At the r2SCAN+rVV10 level, I4/mmm NbGa3(112) on P63mc GaN(11-20) (remark: this method failed a lab check: work of separation) shows a work of separation of 2.14 J/m^2.

According to r2SCAN+rVV10 with HSE06 band edges, ML ZrSe3 on a Ga(010) electrode (remark: the sheet didn't stay whole; this method failed a lab check: a barrier's change between two contacts, against spectra) has an n-type Schottky barrier of 0.238 eV and a p-type Schottky barrier of 0.986 eV.

According to r2SCAN+rVV10, F-43m LiZnP(110) with an I-42d ZnSnP2(110) overlayer has a work of separation of 1.62 J/m^2, a shortest interfacial contact distance of 2.38 Å and an interface dipole of 0.874 eV.

According to r2SCAN+rVV10, Pm-3m VRh3(100) on P42/nmc ZrO2(001) (remark: this method failed a lab check: work of separation) has a work of separation of 2.79 J/m^2.

At the r2SCAN+rVV10 level, P63mc AlN(11-20) on Fm-3m Mg2Sn(111) shows a work of separation of 0.992 J/m^2, a shortest interfacial contact distance of 2.05 Å and an interface dipole of 0.202 eV.

At the r2SCAN+rVV10 level, Ni(001)/ilmenite-structured MgTiO3(10−14) shows a film–substrate separation of 1.39 Å.

According to r2SCAN+rVV10, P-3m1 SnS2(0001) on P-31m SrSb2O6(11-20) has a work of separation of 0.282 J/m^2, a shortest interfacial contact distance of 2.93 Å and an interface dipole of -0.103 eV.

At the HSE06 + SOC level, InAs/In0.25Al0.75As0.375Sb0.625 grown on InAs(001) shows a barrier height for electrons going from the first layer to the second layer of 1.28 eV, a barrier height for holes going from the first layer to the second layer of -0.140 eV, a theoretical bandgap of the first layer of 0.300 eV and a theoretical bandgap of the second layer of 1.44 eV.

At the r2SCAN+rVV10 level, R-3 CaSnO3(0001) with a P42/mnm SnO2(101) overlayer shows a work of separation of 0.818 J/m^2, a shortest interfacial contact distance of 2.38 Å and an interface dipole of 1.79 eV.

According to r2SCAN+rVV10 with HSE06 band edges, Fm-3m LiCl(100) on a P-3m1 Ag2BaS2(0001) substrate has a barrier height for holes going from the film to the substrate of -2.73 eV and a barrier height for electrons going from the substrate to the film of 3.17 eV.

According to r2SCAN+rVV10, Pm-3m RbCaF3(100) on P4/nmm SnO(001) has a work of separation of 0.226 J/m^2, a shortest interfacial contact distance of 3.28 Å and an interface dipole of -0.299 eV.

At the r2SCAN+rVV10 level, Fm-3m NaBr(100) with a Pm-3m LaPd3(100) overlayer (remark: this method failed a lab check: work of separation) shows a work of separation of 0.779 J/m^2.

According to r2SCAN+rVV10, 4H SiC(11-20) with an I41/amd SrCu2O2(100) overlayer has a work of separation of 2.63 J/m^2, a shortest interfacial contact distance of 1.69 Å and an interface dipole of -2.71 eV.

According to r2SCAN+rVV10 with HSE06 band edges, Pm-3m KTaO3(110) on a P4mm BaTiO3(110) substrate, fit 2 has a barrier height for holes going from the film to the substrate of -0.159 eV and a barrier height for electrons going from the substrate to the film of -0.0133 eV.

At the r2SCAN+rVV10 level, Fm-3m NaBr(100) on F-43m ZnSe(110) shows a work of separation of 0.186 J/m^2, a shortest interfacial contact distance of 2.73 Å and an interface dipole of -0.709 eV.

According to r2SCAN+rVV10, Ta(110) on Y2O3(110) (bixbyite structure) has a film–substrate separation of 2.26 Å.

According to r2SCAN+rVV10, P63mc AlN(10-10) with a P6/mmm YSi2(10-11) overlayer, fit 2 (remark: this method failed a lab check: work of separation) has a work of separation of 1.64 J/m^2.

According to r²SCAN, orthorhombic Hf3Ta5C4 (space group Pmc21) (partner: sapphire(0001), face: (1 0 2)) has a Wad on α-Al2O3(0001) (r2SCAN) of 2.71 J/m^2.

At the r2SCAN+rVV10 level, Pnma FeB(001) with a P63/mmc Mg(10-10) overlayer shows a work of separation of 2.64 J/m^2, a shortest interfacial contact distance of 2.51 Å and a work function difference (film minus the substrate) of -0.995 eV.

According to r2SCAN+rVV10 with HSE06 band edges, Fm-3m SrS(100) on a Fm-3m CsF(100) substrate has a barrier height for holes going from the film to the substrate of 4.45 eV and a barrier height for electrons going from the substrate to the film of 0.517 eV.

According to r2SCAN+rVV10 with HSE06 band edges, P42/mnm TiO2(100) on P4/nmm PbBrF(001) has a barrier height for holes going from the film to the substrate of -0.683 eV and a barrier height for electrons going from the substrate to the film of -0.570 eV.

According to r2SCAN+rVV10 with HSE06 band edges, F-43m ZnSe(110) covered by P63/mmc Ti(10-11) (remark: this method failed a lab check: a barrier's change between two metals on one substrate) has an n-type Schottky barrier of 0.327 eV and a p-type Schottky barrier of 2.01 eV.

At the r2SCAN+rVV10 with HSE06 band edges level, F-43m GaP(110) on a R-3m Sr3V2O8(01-12) substrate shows a barrier height for holes going from the film to the substrate of 3.41 eV and a barrier height for electrons going from the substrate to the film of 0.394 eV.

According to r2SCAN+rVV10, Cmce LaOS(111) with a Fm-3m SrF2(111) overlayer, fit 2 has a work of separation of 0.487 J/m^2, a shortest interfacial contact distance of 2.65 Å and an interface dipole of -0.0937 eV.

According to HSE06 + SOC, InAs/In0.0625Al0.9375Sb on In0.75Al0.25As(001) has a barrier height for electrons going from the first layer to the second layer of 1.21 eV, a barrier height for holes going from the first layer to the second layer of -0.327 eV, a theoretical bandgap of the first layer of 0.316 eV and a theoretical bandgap of the second layer of 1.20 eV.

According to r2SCAN+rVV10 with HSE06 band edges, F-43m ZnTe(110) on an I4/mmm La2O2Te(103) substrate, fit 2 has a barrier height for holes going from the film to the substrate of 0.465 eV and a barrier height for electrons going from the substrate to the film of -0.118 eV.

According to r2SCAN+rVV10 with HSE06 band edges, P63mc ZnO(0001)A on a P-3m1 MgBr2(0001) substrate has a barrier height for holes going from the film to the substrate of -0.270 eV and a barrier height for electrons going from the substrate to the film of -3.21 eV.

According to r2SCAN+rVV10 with HSE06 band edges, monolayer GaTe on VSe2 (remark: this method failed a lab check: a barrier's change between two contacts, against spectra) has an n-type Schottky barrier of 1.42 eV and a p-type Schottky barrier of 0.705 eV.

According to r²SCAN, tetragonal Ti3P(310) (space group I-4) has a surface energy of 2.2 J/m^2.

According to r²SCAN, hexagonal Hf6IrSb2 (space group P-62m) has an elastic shear modulus of 73 GPa and an elastic modulus of 186 GPa.

At the HSE06 with r2SCAN's spin-orbit shift level, WSSe on HfSSe shows a theoretical bandgap of the bottom layer of 1.41 eV and a theoretical bandgap of the top layer of 1.90 eV.

At the r2SCAN+rVV10 level, P63mc ZnO(11-20) with a Pm-3m YMg(100) overlayer shows a shortest interfacial contact distance of 2.09 Å and an interface dipole of -1.59 eV.